Relaxed structures from a DFT study of EtCpH adsorbed on Al-terminated NiAl(100)

They can include metastable forms and reference structures, such as a clean host or a free molecule. Learned potentials proposed many of the starting structures, and made any amorphous part.

A slab (Al48C7H10Ni36), relaxed in rev-vdW-DF2 with the first 48 atoms held:
101
Lattice="10.3862 0 0 -3.9947 9.5872 0 0 0 27.5" pbc="T T F"
Al 1.997 0.4 6
Al 5.992 1.198 6
Al -0.399 1.997 6
Al 3.595 2.796 6
Al 7.59 3.595 6
Al 1.198 4.394 6
Al 5.193 5.193 6
Al -1.198 5.992 6
Al 2.796 6.791 6
Al 6.791 7.59 6
Al 0.399 8.389 6
Al 4.394 9.188 6
Ni 0 0 7.44
Ni 3.995 0.799 7.44
Ni 7.989 1.598 7.44
Ni 1.598 2.397 7.44
Ni 5.593 3.196 7.44
Ni -0.799 3.995 7.44
Ni 3.196 4.794 7.44
Ni 7.19 5.593 7.44
Ni 0.799 6.392 7.44
Ni 4.794 7.19 7.44
Ni -1.598 7.989 7.44
Ni 2.397 8.788 7.44
Al 1.997 0.4 8.881
Al 5.992 1.198 8.881
Al -0.399 1.997 8.881
Al 3.595 2.796 8.881
Al 7.59 3.595 8.881
Al 1.198 4.394 8.881
Al 5.193 5.193 8.881
Al -1.198 5.992 8.881
Al 2.796 6.791 8.881
Al 6.791 7.59 8.881
Al 0.399 8.389 8.881
Al 4.394 9.188 8.881
Ni 0 0 10.321
Ni 3.995 0.799 10.321
Ni 7.989 1.598 10.321
Ni 1.598 2.397 10.321
Ni 5.593 3.196 10.321
Ni -0.799 3.995 10.321
Ni 3.196 4.794 10.321
Ni 7.19 5.593 10.321
Ni 0.799 6.392 10.321
Ni 4.794 7.19 10.321
Ni -1.598 7.989 10.321
Ni 2.397 8.788 10.321
Al 1.985 0.37 11.759
Al 6.005 1.221 11.756
Al -0.395 1.986 11.78
Al 3.616 2.815 11.754
Al 7.6 3.593 11.772
Al 1.21 4.395 11.777
Al 5.185 5.203 11.775
Al -1.191 5.991 11.773
Al 2.788 6.788 11.781
Al 6.78 7.601 11.78
Al 0.374 8.366 11.759
Al 4.392 9.196 11.776
Ni 3.997 0.797 13.143
Ni 7.194 5.606 13.144
Ni 1.665 2.359 13.172
Ni 5.631 3.251 13.249
Ni -0.814 4.01 13.249
Ni 2.333 8.821 13.174
Ni 7.992 1.638 13.293
Ni 3.234 4.801 13.296
Ni 0.762 6.372 13.288
Ni 4.807 7.178 13.275
Ni -1.649 7.927 13.298
Ni 6.388 9.549 13.31
Al 2.038 0.394 14.581
Al 5.953 1.209 14.586
Al -0.34 2.007 14.584
Al 3.629 2.762 14.589
Al 1.225 4.339 14.585
Al 2.762 6.83 14.591
Al 0.377 8.416 14.586
Al 4.326 9.194 14.565
Al 7.593 3.595 14.729
Al 5.201 5.195 14.737
Al -1.199 5.97 14.736
Al 6.767 7.577 14.782
C 7.448 4.545 16.512
C 6.147 5.419 16.522
C -1.768 5.561 16.638
C 6.607 6.901 16.721
H 10.277 0.122 17.119
H 4.635 7.737 17.09
H -0.909 5.128 17.178
H -1.772 7.682 17.277
H 7.435 3.838 17.361
H 5.49 5.112 17.359
C -2.384 6.764 17.354
C 5.622 7.679 17.595
C 6.075 9.079 18.002
H -2.5 6.545 18.44
H 5.438 7.082 18.514
H 9.302 0.003 18.601
H -3.387 9.042 18.598

A slab (Al48C7H10Ni36), relaxed in rev-vdW-DF2 with the first 48 atoms held:
101
Lattice="10.3862 0 0 -3.9947 9.5872 0 0 0 27.5" pbc="T T F"
Al 1.997 0.4 6
Al 5.992 1.198 6
Al -0.399 1.997 6
Al 3.595 2.796 6
Al 7.59 3.595 6
Al 1.198 4.394 6
Al 5.193 5.193 6
Al -1.198 5.992 6
Al 2.796 6.791 6
Al 6.791 7.59 6
Al 0.399 8.389 6
Al 4.394 9.188 6
Ni 0 0 7.44
Ni 3.995 0.799 7.44
Ni 7.989 1.598 7.44
Ni 1.598 2.397 7.44
Ni 5.593 3.196 7.44
Ni -0.799 3.995 7.44
Ni 3.196 4.794 7.44
Ni 7.19 5.593 7.44
Ni 0.799 6.392 7.44
Ni 4.794 7.19 7.44
Ni -1.598 7.989 7.44
Ni 2.397 8.788 7.44
Al 1.997 0.4 8.881
Al 5.992 1.198 8.881
Al -0.399 1.997 8.881
Al 3.595 2.796 8.881
Al 7.59 3.595 8.881
Al 1.198 4.394 8.881
Al 5.193 5.193 8.881
Al -1.198 5.992 8.881
Al 2.796 6.791 8.881
Al 6.791 7.59 8.881
Al 0.399 8.389 8.881
Al 4.394 9.188 8.881
Ni 0 0 10.321
Ni 3.995 0.799 10.321
Ni 7.989 1.598 10.321
Ni 1.598 2.397 10.321
Ni 5.593 3.196 10.321
Ni -0.799 3.995 10.321
Ni 3.196 4.794 10.321
Ni 7.19 5.593 10.321
Ni 0.799 6.392 10.321
Ni 4.794 7.19 10.321
Ni -1.598 7.989 10.321
Ni 2.397 8.788 10.321
Al 2.005 0.395 11.772
Al 5.981 1.196 11.779
Al -0.41 2.009 11.778
Al 3.575 2.776 11.759
Al 7.588 3.608 11.775
Al 1.186 4.365 11.76
Al 5.206 5.217 11.759
Al -1.195 5.98 11.784
Al 2.817 6.808 11.755
Al 6.801 7.586 11.773
Al 0.409 8.388 11.777
Al 4.385 9.198 11.774
Ni 0.003 0.009 13.136
Ni 3.196 4.79 13.148
Ni 5.536 3.232 13.184
Ni 0.861 6.353 13.168
Ni 3.956 0.776 13.284
Ni 7.996 1.593 13.267
Ni 1.557 2.341 13.287
Ni -0.8 3.959 13.312
Ni 7.192 5.642 13.303
Ni 4.83 7.25 13.255
Ni -1.613 7.997 13.258
Ni 2.432 8.793 13.291
Al 5.956 1.232 14.587
Al 3.577 2.822 14.586
Al 7.529 3.606 14.563
Al 1.236 4.389 14.59
Al 5.152 5.209 14.589
Al -1.136 5.996 14.605
Al 2.825 6.758 14.589
Al 0.426 8.331 14.586
Al 1.998 0.382 14.73
Al -0.413 1.971 14.75
Al 6.79 7.601 14.741
Al 4.396 9.199 14.736
C 6.639 8.57 16.52
C 5.335 9.438 16.527
C 1.419 0.003 16.633
C 9.79 1.333 16.696
H 7.842 2.252 16.932
H 1.398 2.144 17.231
H -1.721 9.162 17.183
C 0.8 1.216 17.331
H 6.633 7.868 17.372
H 4.678 9.119 17.356
C 8.811 2.221 17.475
H -1.198 3.262 17.474
H 0.708 1.011 18.418
C 8.513 1.811 18.924
H 8.113 0.788 18.987
H 7.765 2.487 19.363
H 9.413 1.858 19.553

A slab (Al48C7H10Ni36), relaxed in rev-vdW-DF2 with the first 48 atoms held:
101
Lattice="10.3862 0 0 -3.9947 9.5872 0 0 0 27.5" pbc="T T F"
Al 1.997 0.4 6
Al 5.992 1.198 6
Al -0.399 1.997 6
Al 3.595 2.796 6
Al 7.59 3.595 6
Al 1.198 4.394 6
Al 5.193 5.193 6
Al -1.198 5.992 6
Al 2.796 6.791 6
Al 6.791 7.59 6
Al 0.399 8.389 6
Al 4.394 9.188 6
Ni 0 0 7.44
Ni 3.995 0.799 7.44
Ni 7.989 1.598 7.44
Ni 1.598 2.397 7.44
Ni 5.593 3.196 7.44
Ni -0.799 3.995 7.44
Ni 3.196 4.794 7.44
Ni 7.19 5.593 7.44
Ni 0.799 6.392 7.44
Ni 4.794 7.19 7.44
Ni -1.598 7.989 7.44
Ni 2.397 8.788 7.44
Al 1.997 0.4 8.881
Al 5.992 1.198 8.881
Al -0.399 1.997 8.881
Al 3.595 2.796 8.881
Al 7.59 3.595 8.881
Al 1.198 4.394 8.881
Al 5.193 5.193 8.881
Al -1.198 5.992 8.881
Al 2.796 6.791 8.881
Al 6.791 7.59 8.881
Al 0.399 8.389 8.881
Al 4.394 9.188 8.881
Ni 0 0 10.321
Ni 3.995 0.799 10.321
Ni 7.989 1.598 10.321
Ni 1.598 2.397 10.321
Ni 5.593 3.196 10.321
Ni -0.799 3.995 10.321
Ni 3.196 4.794 10.321
Ni 7.19 5.593 10.321
Ni 0.799 6.392 10.321
Ni 4.794 7.19 10.321
Ni -1.598 7.989 10.321
Ni 2.397 8.788 10.321
Al 1.974 0.381 11.757
Al 5.987 1.208 11.772
Al -0.412 1.973 11.763
Al 3.599 2.825 11.751
Al 7.588 3.583 11.773
Al 1.211 4.415 11.762
Al 5.206 5.189 11.773
Al -1.187 5.996 11.765
Al 2.796 6.797 11.773
Al 6.806 7.585 11.78
Al 0.387 8.389 11.782
Al 4.394 9.185 11.769
Ni 1.591 2.394 13.134
Ni 3.936 0.85 13.164
Ni -0.759 3.965 13.22
Ni 4.818 7.191 13.151
Ni 2.409 8.772 13.246
Ni 7.989 1.533 13.26
Ni 5.553 3.236 13.292
Ni 3.243 4.851 13.261
Ni 7.18 5.596 13.275
Ni 0.853 6.412 13.299
Ni -1.636 8.001 13.299
Ni 6.366 9.514 13.308
Al 7.609 3.545 14.546
Al -1.167 5.973 14.52
Al 1.985 0.447 14.599
Al 5.931 1.2 14.572
Al -0.37 1.986 14.587
Al 3.541 2.812 14.597
Al 1.23 4.357 14.585
Al 0.383 8.454 14.599
Al 2.802 6.79 14.74
Al 4.373 9.174 14.706
Al 5.206 5.215 14.755
Al 6.806 7.559 14.804
C 3.748 7.023 16.52
C 5.078 6.187 16.552
C 4.192 8.51 16.604
H -1.503 5.668 16.746
C 6.243 7.215 16.761
H 3.441 9.127 17.125
H 7.494 4.661 17.234
H 6.139 9.387 17.206
C 5.535 8.466 17.321
H 5.048 5.461 17.389
H 3.107 6.745 17.376
C -2.271 5.52 17.54
C 7.299 6.778 17.785
H -2.391 7.62 17.962
H -1.701 5.228 18.436
H 5.378 8.323 18.414
H 6.76 6.634 18.745
